{"formula": "hydrogen-passivated Si(111) surface with one H per outermost Si atom", "case": "F atom (bonded to Si of the surface; one of 2 alike) of reacted ClF3 (split into ClF (with no bond to the surface) and 2 × F (on Si)), 0.87 nm⁻² coverage", "xc": "r2SCAN ΔSCF on r2SCAN+rVV10 geometries", "remark": "not checked against measurements; other products may be lower", "F 1s CLS w.r.t. site-averaged Cl-bound F in ClF3(g) [eV]": -3.04, "initial-state part of the F 1s shift (relative to F bonded to Cl in gaseous ClF3, the mean over its unlike such atoms) [eV]": -1.57, "final-state (screening) part of the F 1s shift (relative to F bonded to Cl in gaseous ClF3, the mean over its unlike such atoms) [eV]": -1.47}
{"formula": "a-Si3N4 with 4.3 NH2/nm² and 4.3 NH/nm²", "case": "F atom (in C5HF6O2, which has no bond to the surface; bonded to C; one of 6 alike) of reacted hexafluoroacetylacetone (enol) (split into C5HF6O2 (with no bond to the surface) and H (on N)), 0.86 nm⁻² coverage", "xc": "PBEsol ΔSCF on r2SCAN+rVV10 geometries", "remark": "not checked against measurements; one small patch, and a learned potential made the glass; the surface is metastable, as it has a lower form; other products may be lower", "F 1s BE shift (ref. C-bonded F in Hhfac gas, 1.35 Å from its non-H neighbor) [eV]": -2.29}
{"formula": "amorphous Al2O3 surface with OH at an areal density of 7.2 nm⁻²", "case": "F atom (bonded to Mo; accepting an H bond from O; F-Mo 1.89 Å; one of 4 alike) of intact adsorbed MoF6, 0.90 nm⁻² coverage", "xc": "HSE06 ΔSCF on r2SCAN+rVV10 geometries", "remark": "not checked against measurements; one small patch, and a learned potential made the glass; the surface is metastable, as it has a lower form; includes a rearrangement of the slab; at best metastable, as a reacted form is lower; a bond of the surface opens", "F 1s XPS chemical shift referenced to the F atom bonded to Mo in the free MoF6 molecule [eV]": -3.08}
{"formula": "ordered Hf0.5Zr0.5O2", "sg": "No. 7", "case": "N–F defect pair (NO–FO), polar orthorhombic phase, Hf and Zr in alternate (001) planes, charge 0, on the O site with 2 Zr at 2.04 to 2.16 Å and 1 Hf at 2.13 Å and the O site with 2 Hf at 2.12 to 2.24 Å and 2 Zr at 2.15 to 2.26 Å, atom: F with 2 Zr at 2.12 to 2.33 Å, 1 Hf at 2.26 Å, 1 N at 2.53 Å and 3 O at 2.66 to 2.74 Å, part of the defect", "xc": "PBEsol ΔSCF on r2SCAN geometries", "remark": "such values missed their lab check, which had only other elements", "F 1s core-level shift with respect to F_O in the +1 charge state [eV]": -0.27}